Calculations on Pt on Ga's site in wurtzite GaN (space group P63mc) (charge 0, spin 3/2, about C3v symmetry, nucleus: Ga with 4 N at 1.93 to 1.95 Å, 3.2 Å from the atom with the most spin, mean of 3 alike) with r²SCAN on HSE06 geometries yield a spin-up minus spin-down electron count in the atom's Voronoi cell of 0.007 electrons.
Calculations on Pca21-phase Hf0.5Zr0.5O2 doped with 12.5% Gd and 6.25% Si (cation-site basis) and containing 3.12% compensating O vacancies (O-site basis) (zero external stress, single Hf13Zr13Gd4Si2O62 SQS cell, lowest-lying free (unconstrained) switching path found, 32-f.u. cell) with LDA (remark: not checked against measurements; a more distorted form of the stress-free polar phase is lower) yield a polarization reversal barrier of 82.3 meV per formula unit.
Calculations on a C atom (in a molecule with no bond to the surface; bonded to O and Mo; one of 6 alike) of intact adsorbed Mo(CO)6 on amorphous SiO2 with 4.1 OH per nm² (coverage 0.69 per nm²) with HSE06 ΔSCF on r²SCAN+rVV10 geometries (remark: not checked against measurements; one small patch, and a learned potential made the glass; the surface is metastable, as it has a lower form) yield a core-level C 1s binding-energy shift (relative to C bonded to O and Mo in gaseous hexacarbonylmolybdenum) of -0.60 eV.
With RPBE//rev-vdW-DF2, we obtain for the reaction Ru(chd)(CO)3* → Ru(CO)3* + chd* on Ru/Si-terminated CsCl-type RuSi(110) (chd: 1,3-cyclohexadiene) (remark: this method puts whole depositions too far uphill) a ΔE_r (each adsorbed species calculated separately) of -0.85 eV.
With PBE0-D3(BJ)//ωB97X-D3(BJ), we obtain for the gas-phase ion-pair formation e⁻ + Ir(NMe2)2 → Ir(NMe2)⁺ + NMe2⁻ + e⁻ (remark: not checked against measurements; a ground state's spin is unsure) a thermodynamic energy threshold E_thr at 0 K of 10.21 eV.
With r²SCAN, we obtain for a Ga atom (with a share of the trapped electrons; neighbours O at 1.98, 1.99 and 2.20 Å; nearest metal Ga at 2.96 Å; 1.98 Å from the defect) at interstitial H (charge -1; as a hydroxyl; nearest metals Ga at 2.0 Å, Ga at 2.5 Å, Ga at 2.5 Å, Ga at 3.1 Å and Ga at 3.7 Å) in amorphous Ga2O3 (remark: not checked against measurements; a learned potential made the glass; metals trap two of the electrons, and in HSE06 such forms are almost never as stable as charge +1; without the cell's charged background, about 0.2 eV higher per unit of positive charge; with the core hole its sign may differ) a Ga 1s XPS binding energy shift (initial-state approximation) referenced to the mean of all Ga sites in the defect-free film of -0.88 eV and an initial-state ΔBE(Ga 1s) vs. the same atom without the defect of -1.07 eV.
With LDA, we obtain for a SrO/BaO superlattice (rock salt, (001) orientation) (1/1 cation monolayers per period, no external stress, P4mm phase, a ≤ b in pseudocubic notation) (remark: not checked against measurements; functionals disagree on whether it's polar; the cell is polar, so this may be a frozen ferroelectric's response) an ionic contribution to the polarization based on formal charges of 12.6 μC/cm2.
Calculations on the bcc Mo(110) / Si-terminated fluorite NiSi2(111) junction (bottom layer named first, 15:8 surface-cell coincidence, residual strain ≤ 1.7%, close-packed rows at 5° to those of the preceding crystal) with LAK + Landauer transport (remark: the same calculation in r2SCAN missed its lab check on sharp joins of pure metals; an idealized interface) yield a specific resistance of 2.46 fΩ m², a mean electron reflection probability for incidence from the lower Mo of 77.5 %, a mean backscattering probability for electrons from the upper NiSi2 of 50.2 % and a ballistic Landauer conductance per unit area of 0.2598 ×10¹⁵ S/m².
Calculations on the gallium–tin neutral-atom pair in isolation (lowest-energy electronic state found) with scalar-relativistic r²SCAN yield an E(HOMO) at a distance of 2.2 Å of -4.68 eV and an E(HOMO) at a distance of 2.4 Å of -4.82 eV.
Calculations on the gas-phase reaction CH2CHCCH → CH2CCCH + H with PBE0-D3(BJ) yield an enthalpy of reaction at 298 K of 393.0 kJ/mol and a ΔS_rxn (298 K, 1 bar) of 124 J/(mol K).
Calculations on the gas-phase reaction Nb((CH3)3CN)(N(CH3)2)3 → Nb((CH3)3CN)(CH3NCH2)(N(CH3)2) + HN(CH3)2 with ωB97M(2)//PBE0-D3(BJ) (remark: not checked against measurements) yield an enthalpy of reaction at 298 K of 232.0 kJ/mol.
Calculations on the reaction cyclo[CH2CH2CH2CH2CHCH]* → cyclo[CH2CH2CH2CHCHCH]* + H* on Ru(10-15) with harmonic transition-state theory on rev-vdW-DF2 (remark: this method missed its lab check on barriers) yield a log₁₀ of the forward rate constant k_f (s⁻¹) at 200 °C of 13.0, a log₁₀ of the forward rate constant k_f (s⁻¹) at 300 °C of 13.1, a log₁₀ of the forward rate constant k_f (s⁻¹) at 400 °C of 13.1, a common logarithm of the rate constant of the back reaction in s⁻¹ per site, at 300 °C and unit coverages of 6.8 and a log10 of the reactive sticking probability at 300 °C of 0.0.
With r²SCAN, we obtain for diffusion of interstitial Na in cuprite (red copper oxide) (path: the lowest for long-range travel, charge +1) (remark: not checked against measurements) a ΔP_min, lowest principal value of the transition-state elastic dipole tensor less the orientational average of the ground-state one (P > 0 for expansion) of -2.8 eV, a ΔP_2 (ΔP_1 ≤ ΔP_2 ≤ ΔP_3), principal values of the saddle-point elastic dipole minus the orientation-averaged ground-state dipole, positive = expansive of -2.5 eV and a highest principal value of the activation elastic dipole tensor (saddle point minus orientation-averaged ground state, positive for expansion) of 2.5 eV.
With ωB97M-V/C-PCM//B3LYP-D4, we obtain for Si–O bond cleavage in Si(OH)2F-OSi(OH)3 (a cluster model of SiO2) by NH3 in aqueous solution (1 M etchant, 3 more waters treated explicitly, associative channel) (remark: this method missed its lab check) a Gibbs energy of activation at 25 °C taken as the largest increase from the reactants or any preceding minimum of 90.5 kJ/mol and a log₁₀(k_TST/s⁻¹) per bond (25 °C, [etchant] = 1 M) of -3.1.
Calculations on the reaction IiPr → C9H15N2* + H* (by C-H scission, on the surface's metal atoms; IiPr = 1,3-diisopropylimidazol-2-ylidene) on bare TiN(100) slab (supercell area of 1.16 nm²) with r²SCAN+rVV10 (remark: this method missed its lab check on barriers; crowded by its periodic images) yield an activation barrier from the adsorbed state of 1.71 eV.
With transition-state theory on rev-vdW-DF2//r²SCAN+rVV10, we obtain for (cyclopentadienyl)tris(dimethylamido)hafnium adsorbed on a full inhibitor layer of isopropanol (bound by iPrOH + OH* → C3H7O* + H2O; 5.0 per nm²), less one molecule per cell, on amorphous HfO2 with 6.7 OH per nm² (1.19 nm² cell, gas at 10 Pa) (remark: not checked against measurements; one patch of a glass that a learned potential made; with estimated vibrations) a log10 θ_eq of the intact molecule at 250 °C, neglecting reactions of -10.1.